Computed values

[hybrid DFT (HSE06)] CoNi4Ag3 (Cmmm): magnetization M = 0.7 μB per atom
[r²SCAN+rVV10] Cs2KCrBr6 (Fm-3m), (110) surface, 7.9 Å film: magnetization M = 0.3 μB per atom
[DFT (r2SCAN)] FeCo4Ni8 (C2/m), (001) surface, 10.1 Å film: magnetization M = 1.3 μB per atom
[hybrid DFT (HSE06)] MnAu2Ga (Fm-3m), (110) surface, 6.7 Å film: magnetization M = 1.1 μB per atom
[MVS] triclinic FeN4 (P-1), (110) surface, slab thickness = 3.6 Å: magnetization M = 0.4 μB per atom
[GAM] rhombohedral PtPdNi2 (R-3m): magnetization M = 0.5 μB per atom
[hybrid DFT (HSE06)] monoclinic HfMnO4 (P2/c) (remark: not the ground state): magnetization M = 0.5 μB per atom
[WC] orthorhombic CrZrTaC3 (Imm2), (010) surface, slab thickness = 8.9 Å: magnetization M = 0.3 μB per atom
[hybrid DFT (HSE06)] monoclinic Mn2Co5 (C2/m): magnetization M = 2.3 μB per atom
[DFT (r2SCAN)] Ir5Rh4Co (P4/mmm), (101) surface, 10.6 Å film: magnetization M = 0.2 μB per atom
[hybrid DFT (HSE06)] hexagonal TaCrAlC (P6_3mc), (10-10) surface, slab thickness = 7.7 Å: magnetization M = 0.6 μB per atom
[DFT (r2SCAN)] monoclinic Nb3VO8 (C2/m): magnetization M = 0.2 μB per atom